formula, system, theory, remark, enthalpy at 298 K relative to the separated reactants [kJ/mol]
intermediate in the gas-phase exchange of ligands between RuF5 and Al(CH3)2Cl to give RuClF4 and Al(CH3)2F, "quartet, with both the old and the new bonds", PBE0-D3(BJ)//ωB97X-D3(BJ), not checked against measurements, -211.9
intermediate in the gas-phase exchange of ligands between IrCl(CO)3 and SiH(CH3)3 to give IrH(CO)3 and SiCl(CH3)3, "spin singlet, Ir-Cl retained and Ir-H formed, other reacting bonds absent", ωB97M-V//ωB97X-D3(BJ), not checked against measurements, -68.7
the product complex of the gas-phase protolysis Ta((CH3)3CN)(N(CH3)2)3 + HI → Ta((CH3)3CN)(N(CH3)2)2I + HN(CH3)2, singlet, PBE0-D3(BJ)//ωB97X-D3(BJ), not checked against measurements, -152.5
the reactant complex of the gas-phase ligand exchange RhHCl2 + SiH4 → RhH2Cl + SiH3Cl, triplet, PW6B95-D3(BJ)//ωB97X-D3(BJ), not checked against measurements, -31.5
entrance-channel complex of the protolysis Al(CH3)2Cl(g) + HN(CH3)2(g) → Al(N(CH3)2)(CH3)Cl(g) + CH4(g), calculated as a singlet, r2SCAN-D4//ωB97X-D3(BJ), not checked against measurements, -135.4
the reactant complex of the gas-phase protolysis Hf(OH)3Cl + H2O → Hf(OH)4 + HCl, singlet, r2SCAN-D4//ωB97X-D3(BJ), not checked against measurements, -59.6
the reactant complex of the gas-phase protolysis Pt(acac)2 + (CH3)3CNH2 → Pt((CH3)3CNH)(acac) + Hacac, "singlet; Hacac: acetylacetone (enol), acac: acetylacetonate", ωB97M-V//ωB97X-D3(BJ), not checked against measurements, -33.5
the product complex of the gas-phase protolysis Ru(acac)3 + HCl → Ru(acac)2Cl + Hacac, "doublet; Hacac: acetylacetone (enol), acac: acetylacetonate", r2SCAN-D4//ωB97X-D3(BJ), not checked against measurements, -38.7
pre-reactive complex in the gas-phase oxidative addition of PH3 to Rh(Me-amd)(CO) giving RhH(Me-amd)(PH2)(CO), "singlet; Me-amd: N,N'-dimethylacetamidinate", ωB97M-V//ωB97X-D3(BJ), not checked against measurements, -171.0
product-complex minimum on the gas-phase potential energy surface for the protolysis Rh(NH2)F5 + NH3 → Rh(NH2)2F4 + HF, 2S+1 = 2, PBE0-D3(BJ)//ωB97X-D3(BJ), not checked against measurements; spin-contaminated, -183.5
product complex of the gas-phase silylation Cu(dmap)2 + Si2H6 → Cu(SiH3)(dmap) + SiH3OCH(CH2N(CH3)2)(CH3), doublet; dmap: 1-dimethylamino-2-propoxide, PBE0-D3(BJ)//ωB97X-D3(BJ), not checked against measurements, -59.1
initial complex formed between MoO(OH)3Cl and H2O in the gas phase before protolytic cleavage to MoO(OH)4 and HCl, calculated as a singlet, ωB97M-V//ωB97X-D3(BJ), not checked against measurements, -49.6